First-principles data

Formula, Case, Method, Remark, "Log10 of the rate constant of crossing the barrier in s⁻¹ (from the adsorbed state, 300 °C)", "Log10 of the rate constant of crossing the barrier in s⁻¹ (from the adsorbed state, 400 °C)"
"hydroxylated α-cristobalite SiO2(101) (single silanols, 4.9 OH/nm²)", "reaction In-O-H* + ZnEt2 → In-O-ZnEt* + C2H6 (next cycle's ligand exchange; following O-H* + InMe3 → O-InMe2* + CH4 and then O-InMe2* + H2O → O-InMe(OH)* + CH4 and then O-InMe(OH)* + H2O → O-In(OH)2* + CH4; the grafted In is bonded to one O and one OH of the surface), 1.63 nm² cell", transition-state theory on HSE06-D3(BJ)//r2SCAN+rVV10, r2SCAN+rVV10 missed its lab check on barriers; the starting surface has a lower form, 5.8, 6.7